Rhenium at the zirconium position in c-zirconium(IV) nitride (on 1 of 12 sublattice sites) was studied in PBEsol+SOC (remark: doubtful: the moment doesn't fit the electron count, so bands are partly filled on this k-mesh), where its theoretical energy gap between occupied and unoccupied states equals 0.000 eV.
Co4P4TeSe3 (Pc, monoclinic) was studied in r²SCAN, where its cell volume per atom equals 15.3 Å^3/atom.
Within GGA-PBEsol, the (001) facet of SnPd5Mg6 (Immm, orthorhombic) (slab thickness = 13.3 Å) is found to have a surface energy per unit area of 1.23 J/m².
Neutral antisite germanium on the tellurium sublattice in a sheet of germanium telluride (36-site supercell) was studied in WC, where its theoretical widest band gap in the vicinity of the Fermi level equals 0.267 eV and its theoretical energy gap between occupied and unoccupied states equals 0.000 eV.
Within HSE, In3AgSb2Te2 (P-4m2, tetragonal) is found to have a theoretical widest band gap in the vicinity of the Fermi level of 0.403 eV and a theoretical energy gap between occupied and unoccupied states of 0.403 eV.
Neutral hydrogen at an interstitial site in PtPdSb2 (P-3m1, trigonal) (36-site supercell) was studied in r2SCAN+SOC, where its N(E) within ~0.4 eV of E_F equals 0.451 states/eV per atom.
Rhenium at the zirconium position (4-fold site) in Zr3GeO8 (I-42m, tetragonal) (16.7% Re substitution) was studied in HSE, where its unit-cell edge length c equals 10.51 Å, its average of the 4 shortest interatomic distances from the doping site equals 1.999 Å and its atomic volume change ΔΩ/Ω_0 equals -0.010 %.
Within PBEsol+D3, the (10-11) facet of hexagonal lanthanum oxide (slab thickness = 8.9 Å) is found to have an ionization potential of 2.07 eV.